Simulation summary

3C-SiC, C_Si-N_C associate, in its lowest form at each charge
functional: HSE06
remark: not checked against measurements
relaxation volume (charge 0): -7.8 Å³
slope of the formation energy with tensile biaxial strain in the (001) plane (charge 0): 150 meV/%
slope of the formation energy with tensile strain under uniaxial stress along [110] (charge 0, minimum over orientations): -8 meV/%
slope of the formation energy with tensile strain under uniaxial stress along [110] (charge 0, maximum over orientations): 167 meV/%

GaN, Mg_Ga-V_N associate, net spin 1 μB at charge +1 and 0 μB at charge 0
functional: HISS
remark: one charge is never the lowest (negative U); such values missed their lab check
relaxation energy (charge +1, from the geometry of charge 0): 0.98 eV
Huang Rhys factor (charge +1, from the geometry of charge 0): 39
effective phonon energy (charge +1, along the +1/0 configuration coordinate): 22 meV
relaxation energy (charge 0, from the geometry of charge +1): 1.05 eV
Huang Rhys factor (charge 0, from the geometry of charge +1): 38
effective phonon energy (charge 0, along the +1/0 configuration coordinate): 25 meV